{"formula": "VSn2 on a gallium nitride (0001) substrate", "xc": "r²SCAN with HSE06 band edges", "remark": "this method failed its lab check", "Ec − EF at the interface [eV]": 0.65, "EF − Ev at the interface [eV]": 2.50}
{"formula": "hexagonal cadmium (10-10)/double perovskite tricalcium tungstate (001) Schottky contact", "xc": "r²SCAN+rVV10 with HSE06 band edges", "remark": "this method failed a lab check: a barrier's change between two metals on one substrate", "Ec − EF at the interface [eV]": 0.51, "EF − Ev at the interface [eV]": 4.11}
{"formula": "interfacial In_Si in the abrupt model of SiO2 on Si(001)", "case": "1.69 × 10¹⁴ atoms per square centimeter", "xc": "HSE06 hybrid DFT", "remark": "energies inside the insulator are largely the cost of charging the slab; an idealized interface; this method failed its lab check", "energy difference ΔE for Si-site substitution in bulk-like Si, measured from the main interface site [eV]": 0.11, "E_rel (substitutional, Si atomic layer 3, main interface site = 0) [eV]": 0.00}
{"formula": "aluminum arsenide/AlxGa1−xAs (x = 0.3125) heterostructure, strained to GaAs (110)", "xc": "HSE06 + SOC", "ΔEc (Al0.3125Ga0.6875As relative to AlAs) [eV]": 0.152, "ΔEv (AlAs relative to Al0.3125Ga0.6875As) [eV]": -0.402, "computed band gap Eg of AlAs [eV]": 1.969, "computed band gap Eg of Al0.3125Ga0.6875As [eV]": 1.719}
{"formula": "Cu(111) on Sc2O3(110) (bixbyite structure)", "xc": "r²SCAN+rVV10 with HSE06 band edges", "Ec − EF at the interface [eV]": 2.47}
{"formula": "Ga3Mo in contact with hafnium silicate", "xc": "r²SCAN with HSE06 band edges", "remark": "a learned potential made the glass; doubtful", "EF − Ev at the interface [eV]": 4.647}
{"formula": "Y0.9La0.1O1.5/Si3Ge insulator-semiconductor interface", "xc": "r2SCAN meta-GGA", "remark": "a learned potential made the glass; this method failed its lab check", "dielectric layer mass density [g/cm3]": 5.035, "gate dielectric optical permittivity ε_opt": 3.780}
{"formula": "tin (100)/calcium tungstate (001) (scheelite structure) stack", "xc": "r²SCAN+rVV10", "vertical distance across the interface [Å]": 2.90}
{"formula": "film of monoclinic Ni5Ge3 (110) on triclinic HZO (101) [baddeleyite (-101)]", "xc": "r²SCAN+rVV10", "minimum distance across the interface d_min [Å]": 1.87, "dipole potential step across the interface [eV]": 0.74}
{"formula": "ScNi2Ga on a germanium (100) substrate", "xc": "r²SCAN with HSE06 band edges", "remark": "this method failed its lab check", "Ec − EF at the interface [eV]": 0.31, "EF − Ev at the interface [eV]": 0.34}
{"formula": "Pm-3m TmMg(110) on P42/mnm FeGa3(101)", "xc": "r²SCAN+rVV10", "remark": "this method failed a lab check: work of separation", "ideal work of separation [J/m²]": 2.90}
{"formula": "Imma Zn2SnO4(001) [spinel (100)] on I4/mmm Bi2O2Se(101)", "xc": "r²SCAN+rVV10 with HSE06 band edges", "ΔEv (Zn2SnO4 relative to Bi2O2Se) [eV]": -1.21}
{"formula": "Cmc21 BaZnF4(010) on P63/mmc AgAlO2(10-10)", "xc": "r²SCAN+rVV10", "ideal work of separation [J/m²]": 0.67, "minimum distance across the interface d_min [Å]": 2.15, "dipole potential step across the interface [eV]": -1.18}
{"formula": "SixTi1−xO2 (x = 0.8)/germanium insulator-semiconductor interface", "xc": "r²SCAN with hybrid band edges", "remark": "a learned potential made the glass; this method failed its lab check", "electron barrier height [eV]": 2.735, "hole barrier height [eV]": 4.405}
{"formula": "film of cubic TaIr3 (110) on monoclinic ScAl3N4 (010) [wurtzite (11-20)]", "xc": "r²SCAN+rVV10", "remark": "this method failed a lab check: work of separation", "ideal work of separation [J/m²]": 2.60}
{"formula": "tungsten disilicide on a silicon (110) substrate, with segregated Er", "xc": "r2SCAN meta-GGA", "interface energy E_int [J/m²]": 1.13}